DFT results

## SrCu2O3 in Cmmm, +1.5% uniaxial strain along [001]
DFT (PBEsol) results
DOS near E_F (about ±0.2 eV): 0.312 states/eV per atom
E_strain: 0.665 meV atom⁻¹
σ_uniaxial (tensile > 0): 1.438 GPa

## CuGeNi6 in P-6m2, hexagonal, under uniaxial strain of +2% in the [1-100] direction
r2SCAN meta-GGA results
DOS near E_F (about ±0.2 eV): 0.941 states/eV per atom
spin polarization near the Fermi level: -60.13 %
max. atomic spin moment m_s: 0.438 μB

## CdGa3 in Cmmm, orthorhombic, under uniaxial strain of +2% in the [010] direction
HSE06 hybrid DFT results
DOS near E_F (about ±0.2 eV): 0.274 states/eV per atom
mean magnitude of the group velocity on the Fermi surface: 13.82 10⁵ m/s

## C2MoSi in P-4m2, tetragonal
TPSS results
DOS near E_F (about ±0.2 eV): 0.714 states/eV per atom
mean magnitude of the group velocity on the Fermi surface: 3.749 10⁵ m/s

## Cu2NiSc2 in I4/mmm, tetragonal
DFT (PBEsol) results
DOS near E_F (about ±0.2 eV): 0.503 states/eV per atom

## Zr3TiAs4 in P3m1, at 2.5 GPa
DFT (PBEsol) results
DOS near E_F (about ±0.2 eV): 0.324 states/eV per atom

## Pd2RuSc4Zn in R-3m, rhombohedral
r2SCAN meta-GGA results
DOS near E_F (about ±0.2 eV): 0.532 states/eV per atom
shear modulus (VRH average): 47.94 GPa
VRH-averaged elastic modulus E: 126.2 GPa
elastic stiffness constant C11: 178.5 GPa
elastic stiffness constant C12: 88.31 GPa
elastic stiffness constant C13: 79.97 GPa

## RuSe4 in C2/m, monoclinic, (001)-plane biaxial strain: +3%
r2SCAN meta-GGA results
DOS near E_F (about ±0.2 eV): 0.259 states/eV per atom

## Ba5Mg in C2/m, monoclinic
HSE06 hybrid DFT results
DOS near E_F (about ±0.2 eV): 1.306 states/eV per atom
shear modulus (VRH average): 6.54 GPa
VRH-averaged elastic modulus E: 15.75 GPa
ν (Hill average): 0.205
longitudinal sound velocity v_l (polycrystalline): 2.300 km/s
isotropic aggregate V_S: 1.401 km/s

## AlNb6Sn in Pm-3, cubic
LDA (VWN) results
DOS near E_F (about ±0.2 eV): 1.440 states/eV per atom

## Co2ErZr in Fm-3m, cubic, (110)-plane biaxial strain: -1.5%
r2SCAN meta-GGA results
DOS near E_F (about ±0.2 eV): 0.423 states/eV per atom
mean magnitude of the group velocity on the Fermi surface: 5.258 10⁵ m/s
spin polarization near the Fermi level: 34.93 %
max. atomic spin moment m_s: 2.689 μB

## AlIn2P3 in C2/m, monoclinic, (001)-plane biaxial strain: +2.25%
DFT-LDA results
DOS near E_F (about ±0.2 eV): 0.325 states/eV per atom